Computed values

r2SCAN run on ordered BeGe0.5Si0.5N2 [I-4] finished: r2SCAN band gap before spin-orbit correction = 4.05 eV
r2SCAN run on Rb2K2V2O7 [C2/m] finished: r2SCAN band gap before spin-orbit correction = 3.89 eV
r2SCAN run on Ca2GaGeN [P2_1/m] finished: r2SCAN band gap before spin-orbit correction = 0.11 eV
r2SCAN run on PdO2 (palladium dioxide) [R-3m] finished: r2SCAN band gap before spin-orbit correction = 1.37 eV
r2SCAN run on K2Cu2ZrTe4 [C222] finished: r2SCAN band gap before spin-orbit correction = 1.36 eV
r2SCAN run on MgBeGeO4 [I-4] finished: r2SCAN band gap before spin-orbit correction = 4.67 eV
r2SCAN run on Ba5Hf4S13 [I4/mmm] finished: r2SCAN band gap before spin-orbit correction = 0.93 eV
r2SCAN run on Ba2SiTe4 [P2_1/m] finished: r2SCAN band gap before spin-orbit correction = 1.44 eV